DFT results

LaNi₂ (111)/beryllium (0001)
functional: r²SCAN+rVV10
contact potential difference (CPD): -2.30 eV

tantalum dioxide (100)/cobalt disilicide (111)
functional: r²SCAN+rVV10
remark: the work of separation and contact potential missed their lab checks
contact potential difference (CPD): -0.93 eV

P63/mcm Y5Si3(0001) on Fd-3m YNi2(111)
functional: r²SCAN+rVV10
remark: the work of separation and contact potential missed their lab checks
contact potential difference (CPD): -1.17 eV

CuAu₃ (111)/Pd₅B₂ (100)
functional: r²SCAN+rVV10
remark: the work of separation missed its lab check
contact potential difference (CPD): 0.24 eV

ZrPtGe (100)/tungsten mononitride (101̄2)
functional: r²SCAN+rVV10
remark: the work of separation and contact potential missed their lab checks
contact potential difference (CPD): -1.13 eV

tantalum nitride (112̄0) [P6̄2m]/erbium arsenide (100)
functional: r²SCAN+rVV10
contact potential difference (CPD): 1.00 eV

niobium carbide (100)/zirconium disilicide (010)
functional: r²SCAN+rVV10
remark: the work of separation missed its lab check
contact potential difference (CPD): -0.49 eV

tantalum nitride (112̄0) [P6̄2m]/Co₂MnSn (100)
functional: r²SCAN+rVV10
contact potential difference (CPD): 0.83 eV

tantalum nitride (112̄0) [P6̄2m]/V₃B₂ (100)
functional: r²SCAN+rVV10
contact potential difference (CPD): 0.84 eV